Relaxed structures from a DFT study of the step SiHCl3(g) → SiHCl2* + Cl* (at two neighbouring top atoms (bare Si and bare Si)) on otherwise H-covered Si(111)

They can include metastable forms, forms that only their symmetry keeps from distorting, and reference structures, such as a clean host or a free molecule. Many lattices were held, and may come from another functional. Learned potentials proposed many of the starting structures, and made any amorphous part.

A slab (3 Cl, 17 H and 73 Si atoms), relaxed in r2SCAN+rVV10 with the first 27 atoms held:
93
Lattice="11.5311 0 0 -5.7655 9.9862 0 0 0 25" pbc="T T F"
H 0 0 4.75
H 3.844 0 4.75
H 7.687 0 4.75
H -1.922 3.329 4.75
H 1.922 3.329 4.75
H 5.765 3.329 4.75
H -3.844 6.657 4.75
H 0 6.657 4.75
H 3.844 6.657 4.75
Si 0 0 6.24
Si 3.844 0 6.24
Si 7.687 0 6.24
Si -1.922 3.329 6.24
Si 1.922 3.329 6.24
Si 5.765 3.329 6.24
Si -3.844 6.657 6.24
Si 0 6.657 6.24
Si 3.844 6.657 6.24
Si 0 2.219 7.025
Si 3.844 2.219 7.025
Si 7.687 2.219 7.025
Si -1.922 5.548 7.025
Si 1.922 5.548 7.025
Si 5.766 5.548 7.025
Si -3.844 8.877 7.025
Si 0 8.877 7.025
Si 3.844 8.877 7.025
Si 0 2.219 9.375
Si 3.843 2.217 9.373
Si 7.688 2.218 9.373
Si -1.92 5.548 9.374
Si 1.921 5.547 9.374
Si 5.764 5.547 9.375
Si -3.843 8.878 9.373
Si 0 8.877 9.372
Si 3.843 8.879 9.372
Si 1.922 1.109 10.162
Si 5.766 1.108 10.159
Si 9.61 1.111 10.162
Si 0.001 4.436 10.163
Si 3.841 4.435 10.158
Si 7.69 4.437 10.154
Si -1.92 7.768 10.157
Si 1.922 7.768 10.155
Si 5.765 7.769 10.151
Si 1.923 1.106 12.517
Si 5.766 1.107 12.511
Si 9.61 1.112 12.516
Si 0.002 4.435 12.518
Si 3.841 4.43 12.51
Si 7.691 4.437 12.503
Si -1.92 7.77 12.508
Si 1.922 7.769 12.506
Si 5.764 7.769 12.499
Si 3.846 0 13.304
Si 7.689 0 13.299
Si -1.922 3.331 13.306
Si 1.92 3.322 13.313
Si 5.771 3.328 13.286
Si 0.003 6.658 13.29
Si 3.844 6.652 13.275
Si 7.685 6.658 13.275
Si 5.765 9.984 13.3
Si 5.773 3.331 15.631
Si -0.005 6.665 15.641
Si 3.855 6.654 15.621
Si 7.682 6.662 15.617
Si 3.846 0 15.658
Si 7.689 -0.001 15.651
Si -1.927 3.339 15.663
Si 1.931 3.316 15.676
Si 5.764 9.983 15.654
Si -0.009 2.221 16.433
Si 3.87 2.219 16.422
Si 7.685 2.218 16.414
Si 5.772 5.546 16.398
Si -1.932 5.569 16.404
Si 1.928 5.553 16.374
Si -3.842 8.868 16.408
Si 0.005 8.877 16.418
Si 3.84 8.862 16.405
H 3.929 2.235 17.91
H 7.674 2.221 17.909
H -1.964 5.63 17.891
H 5.778 5.555 17.891
H -3.844 8.825 17.9
H 3.831 8.819 17.896
H 0.004 8.872 17.911
Cl 1.966 5.573 18.457
Si -0.208 1.967 18.758
H 10.409 0.846 19.068
Cl 1.602 1.507 19.609
Cl -0.984 3.605 19.711

A slab (3 Cl, 17 H and 73 Si atoms), relaxed in rev-vdW-DF2 with the first 27 atoms held:
93
Lattice="11.5311 0 0 -5.7655 9.9862 0 0 0 25" pbc="T T F"
H 0 0 4.75
H 3.844 0 4.75
H 7.687 0 4.75
H -1.922 3.329 4.75
H 1.922 3.329 4.75
H 5.765 3.329 4.75
H -3.844 6.657 4.75
H 0 6.657 4.75
H 3.844 6.657 4.75
Si 0 0 6.24
Si 3.844 0 6.24
Si 7.687 0 6.24
Si -1.922 3.329 6.24
Si 1.922 3.329 6.24
Si 5.765 3.329 6.24
Si -3.844 6.657 6.24
Si 0 6.657 6.24
Si 3.844 6.657 6.24
Si 0 2.219 7.025
Si 3.844 2.219 7.025
Si 7.687 2.219 7.025
Si -1.922 5.548 7.025
Si 1.922 5.548 7.025
Si 5.766 5.548 7.025
Si -3.844 8.877 7.025
Si 0 8.877 7.025
Si 3.844 8.877 7.025
Si 0.001 2.218 9.384
Si 3.843 2.216 9.382
Si 7.688 2.217 9.382
Si -1.919 5.548 9.383
Si 1.921 5.547 9.383
Si 5.764 5.546 9.383
Si -3.843 8.878 9.382
Si 0 8.877 9.38
Si 3.843 8.879 9.381
Si 1.922 1.109 10.182
Si 5.766 1.108 10.178
Si 9.61 1.111 10.182
Si 0.002 4.436 10.183
Si 3.841 4.434 10.177
Si 7.69 4.437 10.171
Si -1.92 7.768 10.175
Si 1.922 7.768 10.174
Si 5.765 7.769 10.168
Si 1.923 1.106 12.546
Si 5.767 1.107 12.539
Si 9.611 1.111 12.545
Si 0.002 4.435 12.547
Si 3.841 4.429 12.538
Si 7.692 4.437 12.529
Si -1.92 7.771 12.535
Si 1.923 7.769 12.533
Si 5.766 7.768 12.524
Si 3.847 0 13.344
Si 7.69 -0.001 13.337
Si -1.921 3.33 13.344
Si 5.772 3.329 13.322
Si -3.845 6.658 13.311
Si 0.004 6.658 13.327
Si 3.846 6.652 13.31
Si 5.766 9.981 13.336
Si 1.921 3.322 13.352
Si 3.847 0 15.706
Si -1.928 3.34 15.709
Si 1.933 3.314 15.726
Si 5.775 3.332 15.676
Si -0.007 6.666 15.688
Si 3.859 6.655 15.664
Si 7.682 6.662 15.661
Si 1.924 9.985 15.697
Si 5.764 9.981 15.698
Si 1.929 5.555 16.423
Si -0.009 2.219 16.486
Si 3.874 2.219 16.479
Si 7.685 2.218 16.47
Si 5.774 5.547 16.455
Si -1.933 5.569 16.46
Si -3.842 8.868 16.464
Si 0.005 8.879 16.477
Si 3.84 8.862 16.461
H 3.936 2.235 17.98
H 7.671 2.22 17.978
H -1.967 5.631 17.961
H 5.779 5.556 17.962
H -3.845 8.822 17.969
H 3.831 8.818 17.965
H 0.004 8.873 17.984
Cl 1.974 5.585 18.524
Si -0.206 1.955 18.822
H 10.409 0.823 19.145
Cl 1.624 1.499 19.674
Cl -0.988 3.609 19.783

A slab (3 Cl, 17 H and 73 Si atoms), relaxed in PBEsol with the first 27 atoms held:
93
Lattice="11.5311 0 0 -5.7655 9.9862 0 0 0 25" pbc="T T F"
H 0 0 4.75
H 3.844 0 4.75
H 7.687 0 4.75
H -1.922 3.329 4.75
H 1.922 3.329 4.75
H 5.765 3.329 4.75
H -3.844 6.657 4.75
H 0 6.657 4.75
H 3.844 6.657 4.75
Si 0 0 6.24
Si 3.844 0 6.24
Si 7.687 0 6.24
Si -1.922 3.329 6.24
Si 1.922 3.329 6.24
Si 5.765 3.329 6.24
Si -3.844 6.657 6.24
Si 0 6.657 6.24
Si 3.844 6.657 6.24
Si 0 2.219 7.025
Si 3.844 2.219 7.025
Si 7.687 2.219 7.025
Si -1.922 5.548 7.025
Si 1.922 5.548 7.025
Si 5.766 5.548 7.025
Si -3.844 8.877 7.025
Si 0 8.877 7.025
Si 3.844 8.877 7.025
Si 0.001 2.219 9.374
Si 3.844 2.218 9.373
Si 7.688 2.218 9.373
Si -1.919 5.548 9.374
Si 1.921 5.547 9.374
Si 5.765 5.547 9.375
Si -3.842 8.878 9.373
Si 0 8.877 9.371
Si 3.843 8.879 9.372
Si 1.922 1.11 10.162
Si 5.766 1.109 10.158
Si 9.611 1.111 10.162
Si 0.002 4.436 10.163
Si 3.842 4.435 10.159
Si 7.691 4.437 10.154
Si -1.92 7.768 10.157
Si 1.922 7.768 10.155
Si 5.766 7.769 10.152
Si 1.923 1.107 12.517
Si 5.767 1.108 12.51
Si 9.611 1.112 12.516
Si 0.002 4.435 12.519
Si 3.841 4.43 12.512
Si 7.692 4.437 12.505
Si -1.92 7.77 12.509
Si 1.923 7.77 12.506
Si 5.766 7.769 12.501
Si 3.847 0 13.304
Si 7.689 0 13.299
Si -1.921 3.33 13.307
Si 1.92 3.324 13.316
Si 5.771 3.329 13.288
Si -3.844 6.658 13.28
Si 0.004 6.657 13.291
Si 3.845 6.653 13.277
Si -5.765 9.984 13.3
Si 7.689 -0.001 15.649
Si 5.772 3.331 15.634
Si -3.847 6.661 15.623
Si -0.005 6.665 15.643
Si 3.858 6.657 15.624
Si 3.847 0 15.656
Si -1.926 3.338 15.662
Si 1.933 3.318 15.681
Si 5.765 9.983 15.653
Si -0.007 2.22 16.435
Si 3.869 2.217 16.425
Si 7.686 2.218 16.413
Si 5.773 5.546 16.402
Si -1.929 5.564 16.409
Si 1.93 5.557 16.381
Si -3.841 8.87 16.409
Si 0.004 8.878 16.417
Si 3.841 8.867 16.407
H 3.914 2.225 17.929
H 7.677 2.219 17.922
H -1.952 5.609 17.912
H 5.776 5.555 17.909
H -3.842 8.838 17.916
H 3.833 8.833 17.913
H 0.004 8.874 17.924
Cl 1.969 5.59 18.467
Si -0.212 1.95 18.76
H 10.397 0.813 19.068
Cl 1.599 1.487 19.623
Cl -0.994 3.589 19.722
